First-principles data

formula & space group & functional & result \\
\hline
Cu$_2$AuIn$_4$ & R$\bar{3}$m, #166 & r²SCAN & occupation n_3d per Cu atom 9.7; occupied Cu 3d band center relative to the Fermi level -3.38 eV; occupation n_5d per Au atom 9.6; occupied Au 5d band center relative to the Fermi level -4.94 eV; occupation n_5s per In atom 1.3; occupied In 5s band center relative to the Fermi level -5.35 eV \\
CoRuAlGe & F$\bar{4}$3m, #216 & r²SCAN & occupation n_4s per Ge atom 1.2; occupied Ge 4s band center relative to the Fermi level -10.59 eV; occupation n_4p per Ge atom 2.7; occupied Ge 4p band center relative to the Fermi level -5.33 eV \\
HfNbGe & I4/mmm, #139 & r²SCAN & occupation n_4p per Ge atom 3.0; occupied Ge 4p band center relative to the Fermi level -3.18 eV \\
RbGeSbO$_5$ & Pna2$_1$, #33 & r²SCAN & occupation n_4p per Rb atom 6.0; VBM-referenced center of mass of the occupied Rb 4p partial DOS -8.03 eV; occupation n_4s per Ge atom 0.5; VBM-referenced center of mass of the occupied Ge 4s partial DOS -7.01 eV; occupation n_4p per Ge atom 1.0; VBM-referenced center of mass of the occupied Ge 4p partial DOS -3.73 eV \\
Sr2Fe2OS2F2 & I4/mmm & r²SCAN & occupation n_2p per F atom 5.8; VBM-referenced center of mass of the occupied F 2p partial DOS -5.75 eV \\
Ca$_2$MnAl$_2$Si$_4$BO$_{16}$ & P$\bar{1}$, #2 & r2SCAN+U & occupation n_3d per Mn atom 5.2; VBM-referenced center of mass of the occupied Mn 3d partial DOS -2.00 eV; occupation n_3p per Al atom 0.7; VBM-referenced center of mass of the occupied Al 3p partial DOS -5.16 eV; occupation n_3p per Si atom 0.9; VBM-referenced center of mass of the occupied Si 3p partial DOS -5.48 eV \\
Sr$_2$PdInO$_6$ & P2$_1$/c, #14 & r²SCAN & occupation n_4d per Pd atom 7.7; occupied Pd 4d band center relative to the Fermi level -4.04 eV; occupation n_5s per In atom 0.5; occupied In 5s band center relative to the Fermi level -5.50 eV; occupation n_5p per In atom 0.7; occupied In 5p band center relative to the Fermi level -3.36 eV \\
Cs4AgAuAs2 & C2/m & r2SCAN+rVV10 & occupation n_4s per As atom 1.8; VBM-referenced center of mass of the occupied As 4s partial DOS -9.85 eV; occupation n_4p per As atom 4.5; VBM-referenced center of mass of the occupied As 4p partial DOS -1.38 eV \\
Y$_2$Ni$_3$ZnSi$_4$ & P$\bar{4}$m2, #115 & r²SCAN & occupation n_3p per Si atom 3.1; occupied Si 3p band center relative to the Fermi level -3.66 eV \\
GaSn4Sb5 & R3m & r2SCAN+rVV10 & occupation n_4s per Ga atom 1.2; VBM-referenced center of mass of the occupied Ga 4s partial DOS -7.23 eV; occupation n_4p per Ga atom 2.0; occupation n_5s per Sn atom 1.6; VBM-referenced center of mass of the occupied Sn 5s partial DOS -7.12 eV; occupation n_5p per Sn atom 2.4 \\
Sc$_4$SnBiN$_2$ & P$\bar{6}$m2, #187 & r²SCAN & occupation n_3d per Sc atom 1.7; occupied Sc 3d band center relative to the Fermi level -2.67 eV; occupation n_5s per Sn atom 1.5; occupied Sn 5s band center relative to the Fermi level -7.48 eV; occupation n_5p per Sn atom 2.9; occupied Sn 5p band center relative to the Fermi level -2.83 eV \\
ZnCoF4 & C2/c & r2SCAN+U & occupation n_3d per Zn atom 10; VBM-referenced center of mass of the occupied Zn 3d partial DOS -3.72 eV; occupation n_3d per Co atom 7.1; VBM-referenced center of mass of the occupied Co 3d partial DOS -2.01 eV; occupation n_2p per F atom 5.8; VBM-referenced center of mass of the occupied F 2p partial DOS -3.54 eV \\